Simulation summary

G0W0@ωB97X-D3(BJ)//ωB97X-D3(BJ) run on gaseous CoBr3, name: cobalt tribromide (remark: not checked against measurements) finished: ionisation energy of occupied level 1, counted from the highest, degenerate levels grouped = 10.3 eV, ionisation energy of occupied level 2, counted from the highest, degenerate levels grouped = 10.8 eV, ionisation energy of occupied level 3, counted from the highest, degenerate levels grouped = 11.1 eV, ionisation energy of occupied level 4, counted from the highest, degenerate levels grouped = 11.2 eV, ionisation energy of occupied level 5, counted from the highest, degenerate levels grouped = 11.3 eV, ionisation energy of occupied level 6, counted from the highest, degenerate levels grouped = 11.3 eV
PBEsol on rescaled r2SCAN geometries run on cobalt monosilicide (space group P213, #198), B trapped at a vacancy of Co, relative to the vacancy-free host, B adjacent to 3 Co and 4 Si, B2H6 as B source and H2 as by-product, pure Co as reservoir for the removed Co (remark: not checked against measurements) finished: E_sol (no ZPE) = 3.90 eV, dissolution energy with r2SCAN zero-point correction = 3.55 eV
r2SCAN run on interstitial H in a non-crystalline In-Sn-Zn mixed oxide (In:Sn:Zn = 4:1:1 by moles of metal), site average (remark: a learned potential made the glass; not checked against measurements; the RPA puts such levels lower in energy) finished: level depth EC − ε(+1/-1) with charge -1 limited to the hydride form = -1.49 eV
r2SCAN molecular dynamics run on hydroxylated α-Al2O3(0001), with 15.3 bridging OH per nm², then modified (OH replaced by Cl: 0.7 per nm²), recoil ejection of Cl from the surface, outermost Cl atom with 1 Cl-Al bond to the surface, 6.358 eV recoil along the outward surface normal, 1.37 nm² cell, 0 K, single trajectory finished: restoring force on the chlorine atom at t = 8.8 fs = 0.75 eV/Å, restoring force on the chlorine atom at t = 17.8 fs = 0.94 eV/Å, restoring force on the chlorine atom at t = 26.8 fs = 0.97 eV/Å, restoring force on the chlorine atom at t = 37.3 fs = 0.94 eV/Å, restoring force on the chlorine atom at t = 46.3 fs = 0.85 eV/Å, restoring force on the chlorine atom at t = 56.8 fs = 0.74 eV/Å
LAK on r2SCAN geometries run on InSb (F-43m) with Sn on 1.56% of the In sites (2.3×10²⁰ cm⁻³), periodic array of neutral dopants, at the undoped r2SCAN+rVV10 lattice, no spin-orbit coupling (remark: not checked against measurements) finished: Fermi velocity relative to that of the undoped band, corrected for supercell zone folding = 1, spectral weight of the band crossing EF after unfolding = 96 %, Sn character of the band at the Fermi surface = 3.0 %, percentage contribution of the replaced atom to the undoped band at the Fermi level = 0.8 %
HSE06-D3(BJ)//r2SCAN+rVV10 run on six-coordinated surface site of GaF3(01-12), reaction Ga* + TMEDA(g) → Ga(TMEDA)* (TMEDA = tetramethylethylenediamine) at a top Ga atom (originally bonded to 6 F), cell area 2.01 nm² (remark: not checked against measurements) finished: ΔE of ligand uptake = -2.90 eV
HISS run on rutile tin dioxide (space group P42/mnm, #136), Ca(Sn) defect, net spin moment: 2 μB for charge 0, 1 μB for charge -1 (remark: this method missed its lab check) finished: charge-state transition level (0/-) referenced to the VBM = 1.56 eV, charge-state transition level (0/-) under the CBM = 2.49 eV
DD-r2SCAN run on rutile germania (space group P42/mnm, #136), Zn(Ge) defect, net spin moment: 1 μB for charge -1, 0 μB for charge -2 (remark: such barriers missed their lab check, and real ones can be far lower) finished: classical barrier for electron capture at charge state -1 (configuration-coordinate diagram) = 2.08 eV, ΔEb for hole capture, q = -2 (classical, from potential energy curves along the configuration coordinate) = 0.21 eV, Marcus-theory energy barrier to hole capture, initial charge -2 = 0.16 eV
harmonic transition-state theory on optB88-vdW//rev-vdW-DF2 run on the reaction HF* → F* + H* on Pt(111) (remark: the same calculation in rev-vdW-DF2 missed its lab check on barriers) finished: log10 of the forward rate constant in s⁻¹ at 200 °C = 3.4, log10 of the forward rate constant in s⁻¹ at 300 °C = 4.6, log10 of the forward rate constant in s⁻¹ at 400 °C = 5.4, log10 of the reverse reaction rate per site in s⁻¹ at unit coverages and 300 °C = 10.5, log10 of the reactive sticking coefficient at 300 °C = -6.8
PBEsol run on otherwise H-covered Si(110), band of the Si-H stretch of SiH2 bonded to Cl and Ge (the lower in wavenumber of 2 such; one mode per cell) at the reacting site after the step SiH2Cl2(g) → SiH2Cl* + Cl* (at two bonded surface atoms (bare Si and bare Ge)), 1.3 nm² cell (remark: the product may have lower forms) finished: mean bond length ⟨r⟩ of the stretching bonds = 1.499 Å
DD-PBE0 on HSE06 geometries run on ZrSiO4 (space group I41/amd), Al on Si's site next to a vacancy of O, charge 0, spin 1/2, about Cs symmetry, nucleus: Zr with 7 O at 2.09 to 2.23 Å, 3.07 Å from the atom with the most spin (remark: the isotropic part is numerically unsure by about 3 MHz; the isotropic part lacks core polarization) finished: ⁹¹Zr isotropic hyperfine coupling constant = -1.03 MHz
PBEsol run on nickel germanide (space group Pnma, #62), MnP-type phase, cell edges b < a < c, stretched along [100] with zero transverse and shear stresses (remark: the same calculation in r2SCAN missed its lab check) finished: ideal tensile strength (ITS, first local maximum in true stress) = 13.0 GPa
HISS run on O interstitial (O_i) near the interface, o-Hf0.5Zr0.5O2(100) on a-SiO2, 3.0 Å into the orthorhombic Hf0.5Zr0.5O2 from interface 2, bonded to 1 Hf + 2 Zr at charge +1, bonded to 1 Hf + 2 Zr at charge -2, Fermi level at the VBM of orthorhombic Hf0.5Zr0.5O2, against O2 molecules (remark: one site in one model; the defect moves or rebonds away from this site; its depth differs with its charge; not checked against measurements) finished: E_f (q = -1) = 4.97 eV, E_f (q = -2) = 7.27 eV
r2SCAN run on ZnSe (space group F-43m), in shear on (111) along [1-10], other stresses relaxed finished: modulus of rigidity at low strain = 23 GPa
PBE0-D3(BJ) on r2SCAN+rVV10 geometries run on InGaZnO4 (amorphous), reaction Ga-O + NH3 → Ga-NH2 + H-O of one molecule with one Ga-O bond, one representative site: d(Ga–O) = 1.84 Å, attacked Ga neighbors 4 O, leaving O neighbors 2 Ga + 1 Zn, ∠Ga–O–X = 115°, 122° from this bond (remark: not checked against measurements; a learned potential made the glass; other bonds change too; the search is unsure in glasses with a metal; includes a lasting rearrangement of the glass) finished: energy of the pre-reaction complex relative to the gas-phase molecule and the bare glass = 0.86 eV
r2SCAN run on α-quartz silica (space group P3221, #154), nearest-neighbor F(O)–C(Si) pair, N↑ − N↓ equivalent to 0 μB at q = +1 and 1 μB at q = 0, higher-lying local minimum at q = 0 (remark: such values missed their lab check) finished: PL FWHM (0 K, hole capture, initial charge 0) = 0.88 eV
r2SCAN run on VAl3 (space group I4/mmm), D022 structure, in tension along [001], other stresses relaxed (remark: run without spin, though a magnetic state lies lower at the highest stress; past the first instability in r2SCAN) finished: dilatation at 32.5% applied strain in tension = 27.9 %
B2GP-PLYP-D3(BJ)//ωB97X-D3(BJ) run on gas-phase dissociative electron attachment e⁻ + Sb(tBu)Cl2 → SbCl2 + tBu⁻ (remark: not checked against measurements) finished: thermodynamic energy threshold E_thr at 0 K = 2.41 eV
rev-vdW-DF2 run on Hf(HCl)Cp(NH) adsorbed on Hf/N-terminated HfN(100) (remark: this method missed its lab check; some starts fell apart, so it may be short-lived) finished: formation energy referenced to solid Hf and gas-phase CH4, HCl, NH3 and H2 = 3.39 eV
PBE0-D3(BJ)//ωB97X-D3(BJ) run on gas-phase reaction Pt(CH3)2(CO)2 + CH3CH2OH → Pt(CH3CH2O)(CH3)(CO)2 + CH4 (remark: the same calculation in ωB97M-V missed its lab check on activation energies) finished: activation enthalpy ΔH‡ at 298 K for the singlet pathway from isolated reactants = 151.4 kJ mol⁻¹
r2SCAN run on amorphous indium gallium zinc oxide with an atomic ratio of In:Ga:Zn = 1:2:1, Ga atom (bonded to 4 O; 3.90 Å from the defect) at interstitial H (charge -1; as a hydroxyl; nearest metals Ga at 2.3 Å, Ga at 2.3 Å, Zn at 2.8 Å, Zn at 3.0 Å and In at 3.0 Å) (remark: not checked against measurements; a learned potential made the glass; metals trap two of the electrons, and in HSE06 such forms are almost never as stable as charge +1; includes a lasting rearrangement of the glass; without the cell's charged background, about 0.2 eV higher per unit of positive charge; with the core hole its sign may differ) finished: initial-state Ga 1s core-level shift (CLS) from the mean Ga binding energy in the defect-free film = 0.01 eV, initial-state ΔBE(Ga 1s) vs. the same atom without the defect = 0.09 eV
HSE06 run on monoclinic zirconium dioxide, Pd(Zr) defect, N↑ − N↓ equivalent to 1 μB at q = -1 and 0 μB at q = -2, higher-lying local minimum at q = -1 (remark: the carrier changes its orbital on the way; the host also self-traps holes; from an extrapolated curve; such barriers missed their lab check, and real ones can be far lower) finished: ΔEb for hole capture, q = -2 (classical, from potential energy curves along the configuration coordinate) = 0.21 eV
r2SCAN run on amorphous indium gallium zinc oxide with an atomic ratio of In:Ga:Zn = 2:1:1, O atom (bonded to 2 In, 1 Ga and 1 Zn; 2.94 Å from the defect) at an O vacancy (charge +2; the missing O was bonded to 2 In, 1 Ga and 1 Zn; nearest metals In at 2.1 Å, Ga at 2.4 Å, In at 2.7 Å, Zn at 2.7 Å and In at 3.5 Å) (remark: not checked against measurements; a learned potential made the glass; without the cell's charged background, about 0.2 eV higher per unit of positive charge; with the core hole its sign may differ) finished: initial-state O 1s core-level shift (CLS) from the mean O binding energy in the defect-free film = 0.67 eV, initial-state ΔBE(O 1s) vs. the same atom without the defect = 0.28 eV
HSE06 on r2SCAN geometries run on amorphous indium gallium zinc oxide with an atomic ratio of In:Ga:Zn = 10:1:1, O atom (bonded to 3 In and 1 Zn; 2.68 Å from the defect) at an O vacancy with one H 2.5 Å away (charge -1; as H on metal; the missing O was bonded to 3 In and 1 Ga; the metals nearest to the vacant site are Ga at 1.6 Å, In at 2.1 Å, In at 2.2 Å, In at 2.4 Å and In at 3.6 Å) (remark: such values missed their lab check; a learned potential made the glass; the structure isn't a minimum in HSE06; metals trap two of the electrons, and in HSE06 such forms are almost never as stable as charge +1) finished: ¹⁷O quadrupole coupling C_Q (eQV_zz/h) = 1.39 MHz
HSE06 + one-dimensional multiphonon theory run on hexagonal La2O3 (space group P-3m1), C on La's site, net spin 1 μB at charge 0 and 0 μB at charge -1, in a metastable form at charge 0 (remark: it has rearranged away from the named sites; one charge is never the lowest (negative U); one vibration describes it poorly; the host also self-traps holes; other routes probably dominate; such values missed their lab check badly, and real capture can be far faster) finished: direct multiphonon-emission cross section for valence-band hole capture at 300 K, q = -1 = 1.2e-16 cm², direct multiphonon-emission cross section for valence-band hole capture at 150 K, q = -1 = 1.1e-16 cm², direct multiphonon-emission cross section for valence-band hole capture at 450 K, q = -1 = 1.7e-16 cm², hole capture coefficient Cp at 300 K by direct multiphonon capture, initial charge state -1 = 9.3e-10 cm³/s, apparent activation energy Eσ for hole capture at charge -1, from the cross-section near 300 K = 0.02 eV
DD-RSH-CAM run on zinc-blende GaSb (space group F-43m), Ag on Ga's site (remark: a further charge may be stable) finished: highest stable charge state = 0.00 e, lowest stable net charge = -2 e
HSE06 at r2SCAN's lattice run on monoclinic gallium(III) oxide, nearest-neighbor Vac(Ga)–Si(Ga) pair, q = -2 e, Ga site (CN = 4), 1̄ (Ci) site symmetry, approximately C2h finished: ⟨d(Si–O)⟩ over 2 O neighbors of the defect Si = 1.743 Å
HSEsol run on wurtzite ZnO (space group P63mc), Ga on Zn's site next to N on O's site, in its lowest form at each charge (remark: not checked against measurements) finished: relaxation volume ΔV_rel of the +1 charge state, Fermi energy at the valence band edge = 2.0 Å3, relaxation volume of the defect with charge +1, electron chemical potential at the CBM = 4.3 Å3, dΔE_f/dε for (001) in-plane biaxial strain (positive in tension), q = +1, εF = 0 at the VBM = -74 meV/%, strain derivative of the defect formation energy for uniaxial stress along [100] (tensile strain positive), charge state +1, EF at the VBM, minimum over defect orientations = -22 meV/%, strain coefficient of the formation energy (tension positive) for uniaxial loading along [100] with free lateral relaxation, most positive over orientations, charge +1, Fermi level at EV = -19 meV/%
r2SCAN+rVV10 run on antipolar orthorhombic HfO2 (space group Pbca) doped with La on 6.25% of cation sites and compensating vacancies on 1.56% of O sites, dopants filling successive adjacent cation planes stacked along the polar-phase b axis, no external stress, supercell composition Hf30La2O63 finished: effective coordination number of La = 6.8, average bond distance of La to its bonded neighbors = 2.407 Å, effective coordination number of Hf = 6.7, average bond distance of Hf to its bonded neighbors = 2.131 Å, effective coordination number of O = 3.3, average bond distance of O to its bonded neighbors = 2.134 Å
PBEsol on HSE06 geometries run on rutile (titanium dioxide), Rh(Ti) defect, charge 0, spin 1/2, about C2h symmetry, nucleus: O with 3 Ti at 1.94 to 1.98 Å, 4.08 Å from the atom with the most spin, mean of 4 alike, the lower in isotropic coupling's size of 2 such finished: ¹⁷O isotropic hyperfine coupling constant = -0.39 MHz, anisotropic ¹⁷O hyperfine coupling constant b (A∥ = a + 2b) = -0.80 MHz, ¹⁷O quadrupolar coupling constant CQ = 1.02 MHz, Voronoi atomic spin population ρ = 0.004 electrons
RPBE-D3(0) on r2SCAN+rVV10 geometries run on one HCl molecule on freestanding 1H-MoS2 monolayer with a Mo-centred vacancy complex that removes all six bonded S (remark: r2SCAN+rVV10 missed its lab check on the few such cases measured; the molecule can also react with the sheet) finished: energy of the physisorbed state relative to the separated adsorbate and surface = -0.229 eV
HSE06 on r2SCAN geometries run on amorphous ternary oxide containing indium and gallium in a mole ratio of 1 to 5, Ga atom (neighbours O at 1.87, 1.89 and 1.94 Å; nearest metal Ga at 3.00 Å; 1.69 Å from the defect) with the most spin in its sphere at an O vacancy with one H 2.1 Å away (charge 0; as H on metal; the missing O was bonded to 3 Ga; the metals nearest to the vacant site are Ga at 1.7 Å, Ga at 2.2 Å, Ga at 2.4 Å, Ga at 3.2 Å and Ga at 3.4 Å) (remark: a learned potential made the glass; this form is never the stable one in HSE06) finished: s-projected atomic spin population (PAW sphere) = 0.202 electrons, np↑ − np↓ within the atomic PAW sphere = 0.129 electrons, d component of the site-projected spin magnetisation (PAW sphere) = 0.004 electrons